DFT results

With r2SCAN, we obtain for Ca5Ge3 in I4/mcm, no. 140 a phonon band center of 145 1/cm, a Debye temperature from the first moment of the phonon density of states of 277 K, a maximum phonon gap width Δω_max of 0 1/cm, a zero-point energy of 26.9 meV per atom and an isochoric specific heat capacity (298 K) of 0.456 kJ/(kg K).

Calculations on CuInO(PO4) in Pnma with r2SCAN yield a mean phonon frequency ⟨ω⟩ for Cu atoms of 206 1/cm, a mean phonon frequency ⟨ω⟩ for In atoms of 171 1/cm, a mean phonon frequency ⟨ω⟩ for P atoms of 643 1/cm and a mean phonon frequency ⟨ω⟩ for O atoms of 497 1/cm.

With r2SCAN+rVV10, we obtain for anti-Th3P4-type Sb3Y4 a mean phonon frequency ⟨ω⟩ for Y atoms of 124 1/cm and a mean phonon frequency ⟨ω⟩ for Sb atoms of 115 1/cm.

With r2SCAN+U, we obtain for Sr5Mn3O12F in P63/m a mean phonon frequency ⟨ω⟩ for Sr atoms of 132 1/cm, a mean phonon frequency ⟨ω⟩ for Mn atoms of 369 1/cm, a mean phonon frequency ⟨ω⟩ for O atoms of 408 1/cm and a mean phonon frequency ⟨ω⟩ for F atoms of 219 1/cm.

Calculations on digallium trisulfide in Cm, no. 8 with r2SCAN+rVV10 yield a mean phonon frequency ⟨ω⟩ for Ga atoms of 182 1/cm and a mean phonon frequency ⟨ω⟩ for S atoms of 264 1/cm.

Calculations on inverse spinel cupric ferrite in Imma, no. 74 with r2SCAN+U yield a mean phonon frequency ⟨ω⟩ for Cu atoms of 208 1/cm, a mean phonon frequency ⟨ω⟩ for Fe atoms of 252 1/cm and a mean phonon frequency ⟨ω⟩ for O atoms of 432 1/cm.

Calculations on AlO4SiTl in Pnma, no. 62 with r2SCAN yield a mean phonon frequency ⟨ω⟩ for Tl atoms of 45 1/cm, a mean phonon frequency ⟨ω⟩ for Al atoms of 491 1/cm, a mean phonon frequency ⟨ω⟩ for Si atoms of 598 1/cm and a mean phonon frequency ⟨ω⟩ for O atoms of 486 1/cm.

Calculations on Cs2Se4Si in C2/m, no. 12 with r2SCAN+rVV10 yield a mean phonon frequency ⟨ω⟩ for Cs atoms of 55 1/cm, a mean phonon frequency ⟨ω⟩ for Si atoms of 372 1/cm and a mean phonon frequency ⟨ω⟩ for Se atoms of 128 1/cm.

With r2SCAN, we obtain for Ta5W3 in P4/mmm, no. 123 a mean phonon frequency ⟨ω⟩ for Ta atoms of 141 1/cm and a mean phonon frequency ⟨ω⟩ for W atoms of 145 1/cm.

With r2SCAN+rVV10, we obtain for brushite CaHPO4·2H2O a mean phonon frequency ⟨ω⟩ for Ca atoms of 220 1/cm, a mean phonon frequency ⟨ω⟩ for H atoms of 1675 1/cm, a mean phonon frequency ⟨ω⟩ for P atoms of 637 1/cm and a mean phonon frequency ⟨ω⟩ for O atoms of 459 1/cm.

Calculations on wurtzite manganous oxide with r2SCAN+U yield a mean phonon frequency ⟨ω⟩ for Mn atoms of 188 1/cm and a mean phonon frequency ⟨ω⟩ for O atoms of 401 1/cm.

Calculations on nickel(II) metaphosphate in C2/c, no. 15 with r2SCAN+U yield a mean phonon frequency ⟨ω⟩ for Ni atoms of 223 1/cm, a mean phonon frequency ⟨ω⟩ for P atoms of 641 1/cm and a mean phonon frequency ⟨ω⟩ for O atoms of 545 1/cm.

With r2SCAN+U, we obtain for MgMnO3 in R-3, no. 148 a mean phonon frequency ⟨ω⟩ for Mg atoms of 328 1/cm, a mean phonon frequency ⟨ω⟩ for Mn atoms of 351 1/cm and a mean phonon frequency ⟨ω⟩ for O atoms of 486 1/cm.

With r2SCAN+U, we obtain for Bi12NiO20 in C2, no. 5 a mean phonon frequency ⟨ω⟩ for Bi atoms of 100 1/cm, a mean phonon frequency ⟨ω⟩ for Ni atoms of 246 1/cm and a mean phonon frequency ⟨ω⟩ for O atoms of 350 1/cm.

With r2SCAN+rVV10, we obtain for ordered Hg0.5Zn0.5Te in I-42d, no. 122 a mean phonon frequency ⟨ω⟩ for Hg atoms of 60 1/cm, a mean phonon frequency ⟨ω⟩ for Zn atoms of 137 1/cm and a mean phonon frequency ⟨ω⟩ for Te atoms of 114 1/cm.

With r2SCAN+U, we obtain for SrCr2F6 in C2/m a mean phonon frequency ⟨ω⟩ for Sr atoms of 134 1/cm, a mean phonon frequency ⟨ω⟩ for Cr atoms of 236 1/cm and a mean phonon frequency ⟨ω⟩ for F atoms of 259 1/cm.

With r2SCAN, we obtain for PRhS in P213, no. 198 a mean phonon frequency ⟨ω⟩ for Rh atoms of 211 1/cm, a mean phonon frequency ⟨ω⟩ for P atoms of 367 1/cm and a mean phonon frequency ⟨ω⟩ for S atoms of 338 1/cm.

Calculations on CrGe in P213 with r2SCAN yield a mean phonon frequency ⟨ω⟩ for Cr atoms of 195 1/cm and a mean phonon frequency ⟨ω⟩ for Ge atoms of 155 1/cm.

With r2SCAN+rVV10, we obtain for Ga2InSb3 in Cc, no. 9 a mean phonon frequency ⟨ω⟩ for In atoms of 118 1/cm, a mean phonon frequency ⟨ω⟩ for Ga atoms of 161 1/cm and a mean phonon frequency ⟨ω⟩ for Sb atoms of 128 1/cm.

With r2SCAN, we obtain for AuCuS4 in P2/c, no. 13 a phonon band center of 216 1/cm, a Debye temperature from the first moment of the phonon density of states of 414 K, a maximum phonon gap width Δω_max of 87 1/cm, a zero-point energy of 40.1 meV per atom and an isochoric specific heat capacity (298 K) of 0.345 kJ/(kg K).

Calculations on SbSeTe in C2/m, no. 12 with r2SCAN+rVV10 yield a phonon band center of 105 1/cm, a Debye temperature from the first moment of the phonon density of states of 201 K, a maximum phonon gap width Δω_max of 46 1/cm, a zero-point energy of 19.5 meV per atom and an isochoric specific heat capacity (298 K) of 0.222 kJ/(kg K).

Calculations on GeO4Pt in C2/m, no. 12 with r2SCAN+rVV10 yield a mean phonon frequency ⟨ω⟩ for Pt atoms of 212 1/cm, a mean phonon frequency ⟨ω⟩ for Ge atoms of 265 1/cm and a mean phonon frequency ⟨ω⟩ for O atoms of 528 1/cm.

With r2SCAN, we obtain for ClHYb in P4/nmm, no. 129 a mean phonon frequency ⟨ω⟩ for Yb atoms of 87 1/cm, a mean phonon frequency ⟨ω⟩ for H atoms of 975 1/cm and a mean phonon frequency ⟨ω⟩ for Cl atoms of 174 1/cm.

With r2SCAN, we obtain for lithium aluminum diselenide in Pna21, no. 33 a mean phonon frequency ⟨ω⟩ for Li atoms of 312 1/cm, a mean phonon frequency ⟨ω⟩ for Al atoms of 315 1/cm and a mean phonon frequency ⟨ω⟩ for Se atoms of 139 1/cm.